{"compound": "AgAs2In3S2", "space_group": "#115", "method": "PBEsol", "remark": "without LO-TO splitting", "highest-frequency Γ mode without LO–TO splitting [1/cm]": 284}